Computed values

compound; space group; functional; calculated G0W0 band gap without excitonic effects [eV]
trigonal Tl3(BH4)Br2; #156; G0W0@r2SCAN, before the exciton; 4.25
triclinic In2(BF4)F; #2; G0W0@r2SCAN, before the exciton; 4.90
K2Ti(BO3)2; R-3m; G0W0@r2SCAN, before the exciton; 4.42
monoclinic Na2TaSbO6; #11; G0W0@r2SCAN, before the exciton; 4.93
orthorhombic Ca3Lu(BO3)3; #40; G0W0@r2SCAN, before the exciton; 7.03
CsAuS; Cmcm; G0W0@r2SCAN, before the exciton; 3.41
double perovskite Cs2KScCl6; -; G0W0@r2SCAN, before the exciton; 7.69
NaPdPCl6; P-1; G0W0@r2SCAN, before the exciton; 4.18
hexagonal LaF3; #194; G0W0@r2SCAN, before the exciton; 11.40
Cs3LaI4Br2; P-4; G0W0@r2SCAN, before the exciton; 6.04
Sc3Ga5O12; P21; G0W0@r2SCAN, before the exciton; 5.83
triclinic Cs4Te2Se3S; #1; G0W0@r2SCAN, before the exciton; 2.18
monoclinic Tl2MgSiSe4; #8; G0W0@r2SCAN, before the exciton; 2.62
trigonal Sc2MoO6; #149; G0W0@r2SCAN, before the exciton; 3.65
monoclinic Sr4Al6O11Te; #8; G0W0@r2SCAN, before the exciton; 4.74
CsGaSe2-mC16; -; G0W0@r2SCAN, before the exciton; 4.35